{"formula": "Cu16Hg7RuSi8Te24S8", "sg": "Cm, monoclinic", "xc": "HSE06", "computed energy band gap [eV]": 0.72}
{"formula": "Ta3NbSe2", "sg": "P4mm, tetragonal", "xc": "vdW-DF-cx", "computed energy band gap [eV]": 0.00}